Computed values

| Crystal | Symmetry | Method | Result |
|---|---|---|---|
| Mg2Ni2Zn | #71 | DFT-r2SCAN | Fermi-level DOS projected onto Ni 3d orbitals (per eV per Ni atom) 0.47; Fermi-level DOS projected onto Zn 3d orbitals (per eV per Zn atom) 0.012 |
| LiPbRu2O8 | #12 | DFT-r2SCAN | Fermi-level DOS projected onto Pb 6s orbitals (per eV per Pb atom) 0.025; Fermi-level DOS projected onto Pb 6p orbitals (per eV per Pb atom) 0.043; Fermi-level DOS projected onto Ru 4d orbitals (per eV per Ru atom) 0.46; Fermi-level DOS projected onto O 2p orbitals (per eV per O atom) 0.18 |
| Ca2Pt2Zn3 | C2/m | DFT-r2SCAN | Fermi-level DOS projected onto Ca 3d orbitals (per eV per Ca atom) 0.42; Fermi-level DOS projected onto Pt 5d orbitals (per eV per Pt atom) 0.18; Fermi-level DOS projected onto Zn 3d orbitals (per eV per Zn atom) 0.009 |
| Pd6AuSn | P4/mmm | DFT-r2SCAN | Fermi-level DOS projected onto Pd 4d orbitals (per eV per Pd atom) 0.70; Fermi-level DOS projected onto Au 5d orbitals (per eV per Au atom) 0.21; Fermi-level DOS projected onto Sn 5s orbitals (per eV per Sn atom) 0.16; Fermi-level DOS projected onto Sn 5p orbitals (per eV per Sn atom) 0.24 |
| Y6Co2Cu | #71 | DFT-r2SCAN | Fermi-level DOS projected onto Y 4d orbitals (per eV per Y atom) 0.85; Fermi-level DOS projected onto Co 3d orbitals (per eV per Co atom) 0.58; Fermi-level DOS projected onto Cu 3d orbitals (per eV per Cu atom) 0.12 |
| Ti3Fe5B2 | #127 | DFT-r2SCAN | Fermi-level DOS projected onto Ti 3d orbitals (per eV per Ti atom) 0.24; Fermi-level DOS projected onto Fe 3d orbitals (per eV per Fe atom) 0.76; Fermi-level DOS projected onto B 2p orbitals (per eV per B atom) 0.070 |
| La2MgRh4Bi3 | #115 | DFT-r2SCAN | Fermi-level DOS projected onto La 5d orbitals (per eV per La atom) 0.68; Fermi-level DOS projected onto La 4f orbitals (per eV per La atom) 0.084; Fermi-level DOS projected onto Rh 4d orbitals (per eV per Rh atom) 0.54; Fermi-level DOS projected onto Bi 6s orbitals (per eV per Bi atom) 0.023; Fermi-level DOS projected onto Bi 6p orbitals (per eV per Bi atom) 0.30 |
| ScHf2Zn3 | #123 | DFT-r2SCAN | Fermi-level DOS projected onto Sc 3d orbitals (per eV per Sc atom) 1.02; Fermi-level DOS projected onto Hf 5d orbitals (per eV per Hf atom) 1.08; Fermi-level DOS projected onto Zn 3d orbitals (per eV per Zn atom) 0.016 |
| YCuAu4Zn2 | R-3m | DFT-r2SCAN | Fermi-level DOS projected onto Y 4d orbitals (per eV per Y atom) 0.84; Fermi-level DOS projected onto Cu 3d orbitals (per eV per Cu atom) 0.10; Fermi-level DOS projected onto Au 5d orbitals (per eV per Au atom) 0.080; Fermi-level DOS projected onto Zn 3d orbitals (per eV per Zn atom) 0.006 |
| La2CoNi | #11 | DFT-r2SCAN | Fermi-level DOS projected onto La 5d orbitals (per eV per La atom) 0.68; Fermi-level DOS projected onto La 4f orbitals (per eV per La atom) 0.066; Fermi-level DOS projected onto Co 3d orbitals (per eV per Co atom) 0.58; Fermi-level DOS projected onto Ni 3d orbitals (per eV per Ni atom) 0.35 |
| AuSbAs | #198 | DFT-r2SCAN | Fermi-level DOS projected onto Au 5d orbitals (per eV per Au atom) 0.22; Fermi-level DOS projected onto Sb 5s orbitals (per eV per Sb atom) 0.081; Fermi-level DOS projected onto Sb 5p orbitals (per eV per Sb atom) 0.45; Fermi-level DOS projected onto As 4s orbitals (per eV per As atom) 0.059; Fermi-level DOS projected onto As 4p orbitals (per eV per As atom) 0.53 |
| Hf2V4Al3C3 | #15 | DFT-r2SCAN | Fermi-level DOS projected onto Hf 5d orbitals (per eV per Hf atom) 0.44; Fermi-level DOS projected onto V 3d orbitals (per eV per V atom) 1.02; Fermi-level DOS projected onto Al 3p orbitals (per eV per Al atom) 0.11; Fermi-level DOS projected onto C 2p orbitals (per eV per C atom) 0.070 |
| L10 VIr | - | DFT-r2SCAN | Fermi-level DOS projected onto V 3d orbitals (per eV per V atom) 1.03; Fermi-level DOS projected onto Ir 5d orbitals (per eV per Ir atom) 0.38 |
| Bi2HgNpO8 | #65 | DFT-r2SCAN | Fermi-level DOS projected onto Bi 6s orbitals (per eV per Bi atom) 0.16; Fermi-level DOS projected onto Bi 6p orbitals (per eV per Bi atom) 0.012; Fermi-level DOS projected onto Hg 5d orbitals (per eV per Hg atom) 0.022; Fermi-level DOS projected onto Np 6d orbitals (per eV per Np atom) 0.018; Fermi-level DOS projected onto Np 5f orbitals (per eV per Np atom) 0.29; Fermi-level DOS projected onto O 2p orbitals (per eV per O atom) 0.12 |
| Hf3MnRu2 | P4/mmm | DFT-r2SCAN | Fermi-level DOS projected onto Hf 5d orbitals (per eV per Hf atom) 0.24; Fermi-level DOS projected onto Mn 3d orbitals (per eV per Mn atom) 0.67; Fermi-level DOS projected onto Ru 4d orbitals (per eV per Ru atom) 0.17 |
| TaRhAu2 | #119 | DFT-r2SCAN | Fermi-level DOS projected onto Ta 5d orbitals (per eV per Ta atom) 1.28; Fermi-level DOS projected onto Rh 4d orbitals (per eV per Rh atom) 0.36; Fermi-level DOS projected onto Au 5d orbitals (per eV per Au atom) 0.11 |
| Sc2Ni3P4 | #115 | DFT-r2SCAN | Fermi-level DOS projected onto Sc 3d orbitals (per eV per Sc atom) 0.43; Fermi-level DOS projected onto Ni 3d orbitals (per eV per Ni atom) 0.34; Fermi-level DOS projected onto P 3p orbitals (per eV per P atom) 0.17 |
| Ni6GaSe2 | #107 | DFT-r2SCAN | Fermi-level DOS projected onto Ni 3d orbitals (per eV per Ni atom) 0.61; Fermi-level DOS projected onto Ga 4s orbitals (per eV per Ga atom) 0.030; Fermi-level DOS projected onto Ga 4p orbitals (per eV per Ga atom) 0.098; Fermi-level DOS projected onto Se 4p orbitals (per eV per Se atom) 0.36 |
| Ba3Zn3In8 | Immm | DFT-r2SCAN | Fermi-level DOS projected onto Ba 5d orbitals (per eV per Ba atom) 0.36; Fermi-level DOS projected onto Zn 3d orbitals (per eV per Zn atom) 0.006; Fermi-level DOS projected onto In 5s orbitals (per eV per In atom) 0.051; Fermi-level DOS projected onto In 5p orbitals (per eV per In atom) 0.24 |
| YRuRhB2 | #119 | DFT-r2SCAN | Fermi-level DOS projected onto Y 4d orbitals (per eV per Y atom) 0.19; Fermi-level DOS projected onto Ru 4d orbitals (per eV per Ru atom) 0.15; Fermi-level DOS projected onto Rh 4d orbitals (per eV per Rh atom) 0.092; Fermi-level DOS projected onto B 2p orbitals (per eV per B atom) 0.089 |
| Sc8OsAg2 | #12 | DFT-r2SCAN | Fermi-level DOS projected onto Sc 3d orbitals (per eV per Sc atom) 0.30; Fermi-level DOS projected onto Os 5d orbitals (per eV per Os atom) 0.053; Fermi-level DOS projected onto Ag 4d orbitals (per eV per Ag atom) 0.024 |
| HoCu4Au | #216 | DFT-r2SCAN | Fermi-level DOS projected onto Ho 5d orbitals (per eV per Ho atom) 0.97; Fermi-level DOS projected onto Cu 3d orbitals (per eV per Cu atom) 0.18; Fermi-level DOS projected onto Au 5d orbitals (per eV per Au atom) 0.039 |
| CaY2Pd | #63 | DFT-r2SCAN | Fermi-level DOS projected onto Ca 3d orbitals (per eV per Ca atom) 0.49; Fermi-level DOS projected onto Y 4d orbitals (per eV per Y atom) 1.10; Fermi-level DOS projected onto Pd 4d orbitals (per eV per Pd atom) 0.093 |
| SnRuS | P21/c | DFT-r2SCAN | Fermi-level DOS projected onto Sn 5s orbitals (per eV per Sn atom) 0.026; Fermi-level DOS projected onto Sn 5p orbitals (per eV per Sn atom) 0.30; Fermi-level DOS projected onto Ru 4d orbitals (per eV per Ru atom) 0.63; Fermi-level DOS projected onto S 3p orbitals (per eV per S atom) 0.25 |
| LaAu2InSn | #129 | DFT-r2SCAN | Fermi-level DOS projected onto La 5d orbitals (per eV per La atom) 0.65; Fermi-level DOS projected onto La 4f orbitals (per eV per La atom) 0.11; Fermi-level DOS projected onto Au 5d orbitals (per eV per Au atom) 0.075; Fermi-level DOS projected onto In 5s orbitals (per eV per In atom) 0.037; Fermi-level DOS projected onto In 5p orbitals (per eV per In atom) 0.30; Fermi-level DOS projected onto Sn 5s orbitals (per eV per Sn atom) 0.025 |
| MnAuAl | #123 | DFT-r2SCAN | Fermi-level DOS projected onto Mn 3d orbitals (per eV per Mn atom) 0.43; Fermi-level DOS projected onto Au 5d orbitals (per eV per Au atom) 0.068; Fermi-level DOS projected onto Al 3p orbitals (per eV per Al atom) 0.21 |
| Cu3CoS4 | P-43m | DFT-r2SCAN | Fermi-level DOS projected onto Cu 3d orbitals (per eV per Cu atom) 0.31; Fermi-level DOS projected onto Co 3d orbitals (per eV per Co atom) 0.45; Fermi-level DOS projected onto S 3p orbitals (per eV per S atom) 0.49 |
| PtAgAu2 | Cm | DFT-r2SCAN | Fermi-level DOS projected onto Pt 5d orbitals (per eV per Pt atom) 0.50; Fermi-level DOS projected onto Ag 4d orbitals (per eV per Ag atom) 0.047; Fermi-level DOS projected onto Au 5d orbitals (per eV per Au atom) 0.12 |
| LaNi4Ga | #65 | DFT-r2SCAN | Fermi-level DOS projected onto La 5d orbitals (per eV per La atom) 0.30; Fermi-level DOS projected onto La 4f orbitals (per eV per La atom) 0.035; Fermi-level DOS projected onto Ni 3d orbitals (per eV per Ni atom) 0.35; Fermi-level DOS projected onto Ga 4s orbitals (per eV per Ga atom) 0.019; Fermi-level DOS projected onto Ga 4p orbitals (per eV per Ga atom) 0.24 |
| V4CH3 | #166 | DFT-r2SCAN | Fermi-level DOS projected onto V 3d orbitals (per eV per V atom) 1.04; Fermi-level DOS projected onto C 2p orbitals (per eV per C atom) 0.067; Fermi-level DOS projected onto H 1s orbitals (per eV per H atom) 0.004 |
| Fe5Sn | #12 | DFT-r2SCAN | Fermi-level DOS projected onto Fe 3d orbitals (per eV per Fe atom) 0.44; Fermi-level DOS projected onto Sn 5s orbitals (per eV per Sn atom) 0.034; Fermi-level DOS projected onto Sn 5p orbitals (per eV per Sn atom) 0.26 |
| Ba5Ir2 | #15 | DFT-r2SCAN | Fermi-level DOS projected onto Ba 5d orbitals (per eV per Ba atom) 0.54; Fermi-level DOS projected onto Ir 5d orbitals (per eV per Ir atom) 0.22 |